First-principles data

[LDA] TaSi4C5 (Cm): density of states within about 0.2 eV of the Fermi energy = 0.239 states/eV per atom